{"formula": "baddeleyite-type HfO2", "case": "Cu interstitial neighboring a S substitutional on O, charge +2, spin 1/2, on the O site with 3 Hf at a mean 2.08 Å, about C1 symmetry, nucleus: Cu with 3 O at 1.91 to 1.95 Å, 1 S at 2.25 Å and 2 Hf at 2.60 to 2.61 Å, part of the defect and with the most spin", "xc": "DD-PBE0 on HSE06 geometries", "atomic spin population (Voronoi partitioning) [electrons]": 0.549}
{"formula": "beta-Si3N4", "sg": "P63/m", "case": "Hf on Si's site next to Mg on Si's site, charge -1, spin 1/2, about Cs symmetry, nucleus: Si with 4 N at 1.64 to 1.77 Å, 3.43 Å from the atom with the most spin, mean of 2 alike", "xc": "PBEsol on HSE06 geometries", "atomic spin population (Voronoi partitioning) [electrons]": 0.002}
{"formula": "4H-SiC", "case": "F substitutional on C neighboring C on the Si site, 4H polytype, charge 0, spin 1/2, on the hexagonal site of Si and the quasi-cubic site of C, about Cs symmetry, nucleus: Si with 4 C at 1.88 to 1.90 Å, 2.64 Å from the atom with the most spin, mean of 2 alike", "xc": "PBEsol on HSE06 geometries", "atomic spin population (Voronoi partitioning) [electrons]": 0.037}
{"formula": "diamond cubic Si", "sg": "Fd-3m", "case": "Ga on Si's site next to interstitial Mn, charge +1, spin 5/2, about C3v symmetry, nucleus: Mn with 1 Ga at 2.47 Å and 9 Si at 2.52 to 2.82 Å, part of the defect and with the most spin", "xc": "r2SCAN on HSE06 geometries", "atomic spin population (Voronoi partitioning) [electrons]": 3.941}
{"formula": "wurtzite GaN", "case": "W interstitial, charge +2, spin 1, about Cs symmetry, nucleus: Ga with 4 N at 1.91 to 2.00 Å, 2.86 Å from the atom with the most spin", "xc": "r2SCAN on HSE06 geometries", "atomic spin population (Voronoi partitioning) [electrons]": 0.016}
{"formula": "corundum (Al2O3)", "case": "Si substitutional on Al neighboring a Ge substitutional on Al, charge +1, spin 1/2, about C1 symmetry, nucleus: Si with 6 O at 1.73 to 1.88 Å, part of the defect, 3.69 Å from the atom with the most spin", "xc": "r2SCAN on HSE06 geometries", "remark": "this charge is never the stable one", "atomic spin population (Voronoi partitioning) [electrons]": 0.004}
{"formula": "α-quartz SiO2", "sg": "P3221", "case": "Sn substitutional on Si neighboring a Sn substitutional on Si, charge -1, spin 1/2, about C1 symmetry, nucleus: Sn with 4 O at 1.93 to 1.97 Å, part of the defect, 1.97 Å from the atom with the most spin", "xc": "PBEsol on HSE06 geometries", "remark": "a lower, rearranged state exists", "atomic spin population (Voronoi partitioning) [electrons]": 0.138}
{"formula": "diamond-cubic Ge", "sg": "Fd-3m", "case": "In–vacancy pair, at the measured lattice, charge 0, spin 1/2, about C2h symmetry, nucleus: Ge with 3 Ge at 2.45 to 2.49 Å and 1 In at 2.90 Å, 3.8 Å from the atom with the most spin, mean of 4 alike", "xc": "PBEsol on HSE06 geometries", "remark": "probably depends on the cell's size; sensitive to the k-mesh", "atomic spin population (Voronoi partitioning) [electrons]": 0.007}
{"formula": "zinc-blende InP", "sg": "F-43m", "case": "vacancy of P next to interstitial H, charge +1, spin 1/2, about Cs symmetry, nucleus: In with 4 P at 2.56 to 2.57 Å, 4.26 Å from the atom with the most spin", "xc": "PBEsol on HSE06 geometries", "remark": "this charge is never the stable one", "atomic spin population (Voronoi partitioning) [electrons]": 0.015}
{"formula": "HfSiO4", "sg": "I41/amd", "case": "F on O's site next to Ti on Hf's site, charge -1, spin 1, about Cs symmetry, nucleus: Hf with 8 O at 2.10 to 2.31 Å, 3.55 Å from the atom with the most spin", "xc": "DD-PBE0 on HSE06 geometries", "atomic spin population (Voronoi partitioning) [electrons]": 0.004}
{"formula": "bixbyite Y2O3", "case": "Hf substitutional on Y neighboring a Ge substitutional on Y, charge -1, spin 1/2, on the Y site with 6 O at a mean 2.28 Å and the Y site with 6 O at a mean 2.28 Å, about C1 symmetry, nucleus: Hf with 6 O at 1.97 to 2.22 Å, part of the defect, 3.86 Å from the atom with the most spin", "xc": "DFT-HSE06", "atomic spin population (Voronoi partitioning) [electrons]": -0.001, "d-projected spin magnetization within the atom's PAW sphere [electrons]": -0.001}
{"formula": "diamond (C)", "case": "Au on a lattice site, charge +2, spin 1/2, about C3v symmetry, nucleus: Au with 7 C at 1.89 to 2.54 Å, part of the defect, 1.89 Å from the atom with the most spin", "xc": "r2SCAN on HSE06 geometries", "atomic spin population (Voronoi partitioning) [electrons]": 0.159}
{"formula": "HfZrO4", "sg": "Pc", "case": "Y substitutional on Zr neighboring a La substitutional on Hf, polar orthorhombic phase, Hf and Zr in alternate (001) planes, charge -1, spin 1/2, about C1 symmetry, nucleus: La with 8 O at 2.22 to 3.07 Å, part of the defect, 4.71 Å from the atom with the most spin", "xc": "DD-PBE0 on HSE06 geometries", "remark": "this charge is never the stable one; the defect's images may have set the spin's place", "atomic spin population (Voronoi partitioning) [electrons]": 0.010}
{"formula": "rutile TiO2", "case": "O monovacancy neighboring a Ga substitutional on Ti, charge 0, spin 1/2, about C1 symmetry, nucleus: Ti with 6 O at 1.84 to 2.06 Å, 2.82 Å from the atom with the most spin", "xc": "DD-PBE0 on HSE06 geometries", "remark": "the defect's images may have set the spin's place", "atomic spin population (Voronoi partitioning) [electrons]": 0.113}
{"formula": "baddeleyite (ZrO2)", "case": "Mo substitutional on Zr, charge 0, spin 1, about C1 symmetry, nucleus: Zr with 7 O at 2.05 to 2.28 Å, 3.43 Å from the atom with the most spin", "xc": "r2SCAN on HSE06 geometries", "atomic spin population (Voronoi partitioning) [electrons]": 0.007}
{"formula": "β-Ga2O3", "sg": "C2/m", "case": "Ga interstitial neighboring a Mg substitutional on Ga, charge +1, spin 1/2, on the Ga site with 6 O at a mean 2.00 Å, about C1 symmetry, nucleus: Mg with 6 O at 2.01 to 2.17 Å, part of the defect, 3.22 Å from the atom with the most spin", "xc": "DD-PBE0 on HSE06 geometries", "remark": "this charge is never the stable one", "atomic spin population (Voronoi partitioning) [electrons]": 0.000}
{"formula": "A-type La2O3", "case": "Cu substitutional on La, charge +2, spin 1, about C1 symmetry, nucleus: La with 7 O at 2.34 to 2.81 Å, 2.72 Å from the atom with the most spin, mean of 2 alike", "xc": "PBEsol on HSE06 geometries", "remark": "a lower, rearranged state exists", "atomic spin population (Voronoi partitioning) [electrons]": -0.005}
{"formula": "ZrSiO4", "sg": "I41/amd", "case": "La on Zr's site next to La on Zr's site, charge -1, spin 1/2, about Cs symmetry, nucleus: La with 8 O at 2.27 to 2.49 Å, part of the defect, 2.39 Å from the atom with the most spin", "xc": "DD-PBE0 on HSE06 geometries", "atomic spin population (Voronoi partitioning) [electrons]": 0.006}